Simulation summary

r2SCAN predicts that Tl₂Pd₃SeS [R3m, rhombohedral] has a mass per unit volume of 9.611 g/cc, a ⟨d_NN⟩ of 2.528 Å, a lattice parameter along the a axis of 5.867 Å, a lattice constant c of 14.59 Å, an average distance between Se and its 3 nearest neighbours of 2.460 Å and an average distance between S and its 3 nearest neighbours of 2.338 Å.

r2SCAN predicts that La3YBi3Sb [Amm2] has a mass per unit volume of 7.409 g/cc, a ⟨d_NN⟩ of 3.239 Å, a lattice parameter along the a axis of 4.635 Å, a lattice constant b of 13.09 Å, a lattice constant c of 9.265 Å and an average distance between Sb and its 6 nearest neighbours of 3.257 Å.